Calculated properties

HfVO4 [Cmmm], neutral O vacancy (next to 2 Hf and 1 V), 24-atom cell, from the pure elements | GGA-PBE | ΔE_f: 4.91 eV
GaAl5N6 [Cm, monoclinic], neutral oxygen interstitial (O_{i}), 36 atoms per supercell, pure elements as reference | GGA-PBE | ΔE_f: 1.55 eV
δ-TiH2 [Fm-3m, cubic], neutral vacant titanium site (VTi), 48-atom supercell, H-rich conditions | GGA-PBE (remark: doubtful: it includes the strain energy of another functional's geometry) | ΔE_f: 0.63 eV
Tl3AsSe2S [Cm, monoclinic], neutral vacant arsenic site (VAs), 28 atoms per supercell, pure elements as reference | GGA-PBEsol (remark: doubtful: it includes the strain energy of another functional's geometry) | ΔE_f: 1.84 eV
In5P4As [Cm], neutral P vacancy (site 2 of 4), 30-atom cell, from the pure elements | GGA-PBEsol | ΔE_f: 2.56 eV
Al3FeCo2Ni2 [I4mm], neutral Ni vacancy, 32-atom cell, from the pure elements | GGA-PBE (remark: doubtful: it includes the strain energy of another functional's geometry) | ΔE_f: 1.21 eV
TaW2N3 [P-6m2, hexagonal], neutral vacant nitrogen site (VN) (next to 6 W), 24 atoms per supercell, pure elements as reference | r²SCAN | ΔE_f: -0.47 eV
TaTeF2 [P4/mmm, tetragonal], neutral vacant fluorine site (VF), 32 atoms per supercell, pure elements as reference | PET-MAD-S 1.6 (machine-learned potential) | ΔE_f: 3.75 eV